Calculated properties

K₂MnU₃O₁₁ (R3̄c) was studied in r2SCAN+U, where its electron density of states mass equals 32 m_e, its effective density of conduction states at 300 K equals 4.6e+21 per cm³, its distance to the next conduction band of its spin equals 0.00 eV, its distance to the conduction bottom of the other spin equals 0.03 eV, its hole mass equals 4.0 m_e and its hole density of states mass equals 3.4 m_e.

Within r2SCAN+U, K₃FeIn₂O₆ (C2/m) is found to have an electron density of states mass of 1.5 m_e, an effective density of conduction states at 300 K of 4.7e+19 per cm³, a distance to the next conduction band of its spin of 0.18 eV, a hole mass of 5.7 m_e, a hole density of states mass of 7.0 m_e and an effective density of valence states at 300 K of 4.6e+20 per cm³.

Wadsley–Roth Nb₉O₂₁(PO₄) (I4̄) was studied in DFT (r2SCAN), where its electron density of states mass equals 4.4 m_e, its effective density of conduction states at 300 K equals 2.3e+20 per cm³, its distance to the next conduction band equals 0.00 eV, its hole mass equals 3.5 m_e, its hole density of states mass equals 4.3 m_e and its effective density of valence states at 300 K equals 2.2e+20 per cm³.

Within r2SCAN+rVV10, Cu2Au2Se7 (P-1) is found to have an electron density of states mass of 1.1 m_e, an effective density of conduction states at 300 K of 3e+19 per cm³, a distance to the next conduction band of 0.26 eV, a hole mass of 0.87 m_e, a hole density of states mass of 1.9 m_e and an effective density of valence states at 300 K of 6.4e+19 per cm³.

InTa₄Te₆Se₂ (Imm2) was studied in r2SCAN+rVV10, where its electron density of states mass equals 2.0 m_e, its effective density of conduction states at 300 K equals 7.2e+19 per cm³, its distance to the next conduction band of its spin equals 0.15 eV, its distance to the conduction bottom of the other spin equals 0.01 eV, its hole mass equals 3.7 m_e and its hole density of states mass equals 4.6 m_e.

Within r2SCAN+rVV10, C13H14N3O4P (C2) is found to have an electron density of states mass of 11 m_e, an effective density of conduction states at 300 K of 9e+20 per cm³, a distance to the next conduction band of 0.14 eV, a hole mass of 26 m_e, a hole density of states mass of 15 m_e and an effective density of valence states at 300 K of 1.4e+21 per cm³.

KLiZnCl₄ (P2₁/m) was studied in r2SCAN+rVV10, where its electron density of states mass equals 0.49 m_e, its effective density of conduction states at 300 K equals 8.6e+18 per cm³, its distance to the next conduction band equals 1.41 eV, its hole mass equals 2.3 m_e, its hole density of states mass equals 5.8 m_e and its effective density of valence states at 300 K equals 3.5e+20 per cm³.

C₁₈H₃₂N₈O₂ (P1̄) was studied in r2SCAN+rVV10, where its electron density of states mass equals 16 m_e, its effective density of conduction states at 300 K equals 1.6e+21 per cm³, its distance to the next conduction band equals 1.50 eV, its hole mass equals 38 m_e, its hole density of states mass equals 16 m_e and its effective density of valence states at 300 K equals 1.5e+21 per cm³.

Cs₂LiIrH₆ (P3̄m1) was studied in DFT (r2SCAN), where its electron density of states mass equals 1.7 m_e, its effective density of conduction states at 300 K equals 5.6e+19 per cm³, its distance to the next conduction band equals 0.95 eV, its hole mass equals 18 m_e, its hole density of states mass equals 22 m_e and its effective density of valence states at 300 K equals 2.6e+21 per cm³.

Within DFT (r2SCAN), anhydrous zinc sulfate (ZnSO₄) (Cmcm) is found to have an electron density of states mass of 0.44 m_e, an effective density of conduction states at 300 K of 7.3e+18 per cm³, a distance to the next conduction band of 3.01 eV, a hole mass of 1.9 m_e, a hole density of states mass of 1.9 m_e and an effective density of valence states at 300 K of 6.8e+19 per cm³.

Within r2SCAN+rVV10, Rb₂NaMgCl₅ (Cmc2₁) is found to have an electron density of states mass of 0.43 m_e, an effective density of conduction states at 300 K of 7.1e+18 per cm³, a distance to the next conduction band of 0.62 eV, a hole mass of 4.0 m_e, a hole density of states mass of 7.9 m_e and an effective density of valence states at 300 K of 5.6e+20 per cm³.

Within DFT (r2SCAN), potassium hexafluorogallate (K₃GaF₆) (R3̄) is found to have an electron density of states mass of 0.56 m_e, an effective density of conduction states at 300 K of 1e+19 per cm³, a distance to the next conduction band of 3.51 eV, a hole mass of 26 m_e, a hole density of states mass of 26 m_e and an effective density of valence states at 300 K of 3.3e+21 per cm³.

Within r2SCAN+rVV10, Fr2(OH)Br (P21/m) is found to have an electron density of states mass of 0.32 m_e, an effective density of conduction states at 300 K of 4.5e+18 per cm³, a distance to the next conduction band of 1.07 eV, a hole mass of 4.4 m_e, a hole density of states mass of 9.4 m_e and an effective density of valence states at 300 K of 7.2e+20 per cm³.

Within r2SCAN+rVV10, niobium oxytrifluoride (NbOF₃) (P4̄2₁m) is found to have an electron density of states mass of 3.2 m_e, an effective density of conduction states at 300 K of 1.4e+20 per cm³, a distance to the next conduction band of 0.00 eV, a hole mass of 3.3 m_e, a hole density of states mass of 18 m_e and an effective density of valence states at 300 K of 1.9e+21 per cm³.

Within DFT (r2SCAN), Tl₂Cd₂UO₆ (C2/m) is found to have an electron density of states mass of 33 m_e, an effective density of conduction states at 300 K of 4.8e+21 per cm³, a distance to the next conduction band of 0.55 eV, a hole mass of 0.76 m_e, a hole density of states mass of 0.79 m_e and an effective density of valence states at 300 K of 1.8e+19 per cm³.

Mg3(BO3)(OH)2F (Pm) was studied in DFT (r2SCAN), where its electron density of states mass equals 0.76 m_e, its effective density of conduction states at 300 K equals 1.7e+19 per cm³, its distance to the next conduction band equals 2.36 eV, its hole mass equals 48 m_e, its hole density of states mass equals 25 m_e and its effective density of valence states at 300 K equals 3.1e+21 per cm³.

Within r2SCAN+U, SrFe₃(P₂O₇)₂ (P2₁/c) is found to have an electron density of states mass of 16 m_e, an effective density of conduction states at 300 K of 1.7e+21 per cm³, a distance to the next conduction band of its spin of 0.19 eV, a hole mass of 44 m_e, a hole density of states mass of 18 m_e and an effective density of valence states at 300 K of 1.9e+21 per cm³.

Within DFT (r2SCAN), Ac₃Pa₂N₅S₂ (I4/mmm) is found to have an electron density of states mass of 0.46 m_e, an effective density of conduction states at 300 K of 7.8e+18 per cm³, a distance to the next conduction band of 0.62 eV, a hole mass of 0.77 m_e, a hole density of states mass of 2.8 m_e and an effective density of valence states at 300 K of 1.2e+20 per cm³.

Within r2SCAN+rVV10, CsRb4H5 (Immm) is found to have an electron density of states mass of 1.1 m_e, an effective density of conduction states at 300 K of 2.9e+19 per cm³, a distance to the next conduction band of 0.37 eV, a hole mass of 1.1 m_e, a hole density of states mass of 2.7 m_e and an effective density of valence states at 300 K of 1.1e+20 per cm³.

Within DFT (r2SCAN), PtF3 (R-3) is found to have an electron density of states mass of 4.9 m_e, an effective density of conduction states at 300 K of 2.8e+20 per cm³, a distance to the next conduction band of its spin of 0.14 eV, a distance to the conduction bottom of the other spin of 0.20 eV, a hole mass of 3.1 m_e and a hole density of states mass of 5.3 m_e.

Within r2SCAN+U+rVV10, cubic cesium manganese trichloride is found to have an electron density of states mass of 0.68 m_e, an effective density of conduction states at 300 K of 1.4e+19 per cm³, a distance to the next conduction band of its spin of 0.24 eV, a hole mass of 2.3 m_e, a hole density of states mass of 13 m_e and an effective density of valence states at 300 K of 1.1e+21 per cm³.

Within r2SCAN+rVV10, TlYSe₂ (P6₃/mmc) is found to have an electron density of states mass of 0.81 m_e, an effective density of conduction states at 300 K of 1.8e+19 per cm³, a distance to the next conduction band of 0.08 eV, a hole mass of 0.30 m_e, a hole density of states mass of 0.33 m_e and an effective density of valence states at 300 K of 4.7e+18 per cm³.

Within r2SCAN+rVV10, Ca2ZnSbP (P21/m) is found to have an electron density of states mass of 2.0 m_e, an effective density of conduction states at 300 K of 7.3e+19 per cm³, a distance to the next conduction band of 0.00 eV, a hole mass of 0.23 m_e, a hole density of states mass of 0.35 m_e and an effective density of valence states at 300 K of 5.2e+18 per cm³.

CoMn2O6 (P-31m) was studied in r2SCAN+U+rVV10, where its electron density of states mass equals 2.6 m_e, its effective density of conduction states at 300 K equals 1e+20 per cm³, its distance to the next conduction band of its spin equals 0.00 eV, its distance to the conduction bottom of the other spin equals 0.15 eV, its hole mass equals 2.4 m_e and its hole density of states mass equals 8.3 m_e.

Within DFT (r2SCAN), scheelite-type sodium pertechnetate (I4₁/a) is found to have an electron density of states mass of 3.0 m_e, an effective density of conduction states at 300 K of 1.3e+20 per cm³, a distance to the next conduction band of 0.24 eV, a hole mass of 4.3 m_e, a hole density of states mass of 7.8 m_e and an effective density of valence states at 300 K of 5.5e+20 per cm³.

Within r2SCAN+rVV10, Sr₅SnS₆ (C2/m) is found to have an electron density of states mass of 1.0 m_e, an effective density of conduction states at 300 K of 2.7e+19 per cm³, a distance to the next conduction band of 0.58 eV, a hole mass of 2.8 m_e, a hole density of states mass of 4.1 m_e and an effective density of valence states at 300 K of 2.1e+20 per cm³.

Within DFT (r2SCAN), ZnTi(SO₄)₃ (R3c) is found to have an electron density of states mass of 10 m_e, an effective density of conduction states at 300 K of 8e+20 per cm³, a distance to the next conduction band of 0.00 eV, a hole mass of 23 m_e, a hole density of states mass of 28 m_e and an effective density of valence states at 300 K of 3.7e+21 per cm³.

Within r2SCAN+rVV10, Na₂CeSbSe₄ (P2/m) is found to have an electron density of states mass of 0.42 m_e, an effective density of conduction states at 300 K of 6.9e+18 per cm³, a distance to the next conduction band of its spin of 0.66 eV, a distance to the conduction bottom of the other spin of 0.02 eV, a hole density of states mass of 16 m_e and an effective density of valence states at 300 K of 1.6e+21 per cm³.

Ag₂MgBr₄ (I4̄2m) was studied in r2SCAN+rVV10, where its electron density of states mass equals 0.31 m_e, its effective density of conduction states at 300 K equals 4.3e+18 per cm³, its distance to the next conduction band equals 2.57 eV, its hole mass equals 2.2 m_e, its hole density of states mass equals 3.3 m_e and its effective density of valence states at 300 K equals 1.5e+20 per cm³.

Within DFT (r2SCAN), K₂AlF₅·H₂O (Cmcm) is found to have an electron density of states mass of 0.55 m_e, an effective density of conduction states at 300 K of 1e+19 per cm³, a distance to the next conduction band of 2.43 eV, a hole mass of 21 m_e, a hole density of states mass of 12 m_e and an effective density of valence states at 300 K of 1e+21 per cm³.

La[B(OH)₄](SO₄)·H₂O (P1̄) was studied in r2SCAN+rVV10, where its electron density of states mass equals 26 m_e, its effective density of conduction states at 300 K equals 3.4e+21 per cm³, its distance to the next conduction band equals 0.04 eV, its hole mass equals 18 m_e, its hole mass within layers equals 17 m_e and its hole density of states mass equals 18 m_e.

C₃₂H₁₈F₄ (P1̄) was studied in r2SCAN+rVV10, where its electron density of states mass equals 6.0 m_e, its effective density of conduction states at 300 K equals 3.7e+20 per cm³, its distance to the next conduction band equals 0.46 eV, its hole mass equals 1.9 m_e, its hole density of states mass equals 3.2 m_e and its effective density of valence states at 300 K equals 1.4e+20 per cm³.